Computed values

CaNi5Ge3 (P4/mbm) was studied in HSE, where its computed VBM–CBM gap equals 0.00 eV.

Within r²SCAN, GaZnCu2 (Fm-3m) is found to have a C_abs/V of a small sphere in water (400–700 nm) of 11 μm²/μm³ and a C_abs/V of a small sphere in water (700–1350 nm) of 5.8 μm²/μm³.